{"compound": "lanthanum monogermanide", "space_group": "Cmcm", "method": "PBEsol", "transverse speed of sound in a polycrystal [km/s]": 2.406, "elastic Debye temperature [K]": 268.8}
{"compound": "PdNi5", "space_group": "P-62m", "method": "PBEsol", "transverse speed of sound in a polycrystal [km/s]": 2.749, "elastic Debye temperature [K]": 411.2}
{"compound": "Hf₃Co₄Al", "space_group": "R3̄m", "method": "HSE06", "transverse speed of sound in a polycrystal [km/s]": 2.967, "elastic Debye temperature [K]": 392.8}
{"compound": "HfCr₄Ga₃", "space_group": "P4/mmm", "method": "r2SCAN", "transverse speed of sound in a polycrystal [km/s]": 2.891, "elastic Debye temperature [K]": 386.6}
{"compound": "PtCo4Ni3", "space_group": "P3m1", "method": "PBEsol", "transverse speed of sound in a polycrystal [km/s]": 3.088, "elastic Debye temperature [K]": 459.1}
{"compound": "BeCdHgS₃", "space_group": "Cm", "method": "PBEsol", "transverse speed of sound in a polycrystal [km/s]": 2.145, "elastic Debye temperature [K]": 260.5}
{"compound": "FePdAs", "space_group": "P4/nmm", "method": "rVV10", "transverse speed of sound in a polycrystal [km/s]": 1.800, "elastic Debye temperature [K]": 248.3}
{"compound": "Fe", "space_group": "Fm-3m", "method": "PBEsol", "transverse speed of sound in a polycrystal [km/s]": 4.485, "elastic Debye temperature [K]": 689.8, "observed": "Fe (Im-3m): transverse speed of sound = 3.23 km/s (polycrystal, 293 K); Fe (α, Im-3m): Debye temperature = 467 K (bulk)"}